Calculated properties

[r2SCAN+rVV10] Pu3BiRb4Se8 (space group R-3m): net magnetic moment = 0.94 μB/atom